Calculated properties

DFT-r2SCAN predicts that an In atom (bonded to 5 O at 2.06 to 2.31 Å) (the higher in coupling of 2 such) in a-InGaZnO4 (cooling rate 3 K/ps) (quenched sample no. 5, free of defects) (remark: such values missed their lab check, which had only other elements; a learned potential made the glass) has a quadrupole coupling C_Q of ¹¹⁵In of 319 MHz and a field-gradient asymmetry η of 0.47.